| compound | system | functional | remark | transition-state destabilisation relative to the clean surface, both energies referenced to the gas (positive = less stable) [eV] |
|---|---|---|---|---|
| reaction Ru(EtCp)2* → Ru(EtCp)* + (EtCp)* on Ru(0001) precovered with 0.6 (EtCp) per nm² | periodic surface cell of 1.59 square nanometres | optB88-vdW//rev-vdW-DF2 | the same calculation in rev-vdW-DF2 missed its lab check on clean surfaces' barriers; the clean surface's value is doubtful; DFT didn't follow the whole path | -0.14 |
| bond-breaking step CH3CH2I* → CH2CH2I* + hydrogen adatom on molybdenum (110) with a preadsorbed CH2CHCH2 density of 2.7 nm⁻² | periodic surface cell of 1.12 square nanometres | r2SCAN+rVV10//rev-vdW-DF2 | the same calculation in rev-vdW-DF2 missed its lab check on clean surfaces' barriers; the barrier may be too high, as the path starts above the reactants' lowest state; the clean surface's value is doubtful; the saddle is mainly another motion than the bond's breaking; further bonds break past the saddle | 0.70 |